Calculations on Cd4Se3Te (Cm) with HSE yield a calculated bandgap of 1.35 eV.
With HISS, we obtain for SrZn2GaSi (I4mm) a DOS within ~0.2 eV of EF of 0.192 states/eV per atom.
Calculations on SrNi2Zn3 (P6/mmm) with HISS yield a DOS within ~0.2 eV of EF of 0.356 states/eV per atom.
Calculations on Al3InS6 (Cm) (ε_biax = +3% in the (001) plane, all other strains zero) with r²SCAN yield a min. optical phonon freq. at Γ (imag. as negative) of 65.89 1/cm, an ε∞ (isotropic average) of 3.947 and a static refractive index n(0) averaged over directions of 1.987.
With r²SCAN, we obtain for TiVCSi (P-3m1) a unit-cell edge length a of 2.995 Å, a c of 12.36 Å, a mass density of 4.804 g cm⁻³ and an average distance from each atom to its closest neighbor of 2.190 Å.
With PBEsol+D3, we obtain for Sr2Si3GeO10 (P-1) (remark: doubtful: it includes the strain energy of another functional's geometry) a formation energy from the elements of -2.82 eV per atom.
Calculations on Cs2KRbPt2C4 (Cm) with DFT-LDA (remark: doubtful) yield a directionally averaged hole effective mass (harmonic mean) of 0.393 m_e.
Calculations on LaSc2In (P4/mmm) with r²SCAN yield a Debye temperature from elastic wave velocities of 260.5 K.
With r²SCAN, we obtain for GaB3P2Sb2 (Cmm2) (with the lattice vectors of AlB3P2Sb2) an average distance from each atom to its closest neighbor of 2.155 Å and a mean distance between the gallium site and the 4 closest atoms of 2.377 Å.
With rMS-RPBEl, we obtain for AuPd2Sn2Sb (R-3m) an atomic volume of 21.6 Å3/atom.
Calculations on Ti3PtN (Pm-3m) with r²SCAN yield a mass density of 8.625 g cm⁻³, an average distance from each atom to its closest neighbor of 2.209 Å, a unit-cell edge length a of 4.080 Å and a mean distance between the titanium site and the 2 closest atoms of 2.040 Å.
Calculations on Y3CuSi2Al3 (P-62m) with r²SCAN yield a DOS within ~0.2 eV of EF of 0.443 states/eV per atom.
With PET-MAD-S 1.6 (machine-learned potential), we obtain for CaY2SbN (P4/mmm) (remark: without LO-TO splitting) a maximum zone-center phonon frequency (no LO-TO splitting) of 365 1/cm.
Calculations on AgLiIn2Se4 (I-4) with r²SCAN yield a formation energy from the elements of -0.79 eV per atom.
Calculations on RuTeSe (Pmn2_1) with r²SCAN yield a formation energy from the elements of -0.44 eV per atom.
Calculations on Tl3GaO4Cl4 (Fmm2) with HSE06+D3(BJ) yield a calculated bandgap of 2.30 eV.
With GGA-PBEsol, we obtain for Hf2CrMn2Fe (C2/m) a formation energy from the elements of -0.27 eV per atom.
Calculations on MoNi2Al (P6_3/mmc) with r²SCAN (remark: doubtful) yield a ρph(300 K) in the ab plane of 207.6 μΩ·cm, a c-axis electron-phonon resistivity at 300 K of 119.8 μΩ·cm, an electron-phonon coupling constant λ of 0.658 and a mean free path le of conduction electrons at 300 K of 1.145 nm.
With r²SCAN, we obtain for CaNiAu (Imma) an atomic volume of 17.9 Å3/atom.
Calculations on Hg8S6SeTe (R3m) with PET-OMat-S (machine-learned potential) yield an atomic volume of 28.6 Å3/atom.
With vdW-DF-cx, we obtain for Sc3Ti3Ru2Al4 (I4/mmm) (remark: doubtful: it includes the strain energy of another functional's geometry) a formation energy from the elements of -0.48 eV per atom.
With GGA-PBEsol, we obtain for HfRhNiCu (Pmmm) (remark: without LO-TO splitting) a maximum zone-center phonon frequency (no LO-TO splitting) of 242 1/cm.
Calculations on HfAg2 (P4/nmm) (at 7.5 GPa) with rev-vdW-DF2 yield an atomic volume of 17.7 Å3/atom.
With MS0, we obtain for Sc3ZrSn2 (P-4m2) an atomic volume of 23.7 Å3/atom.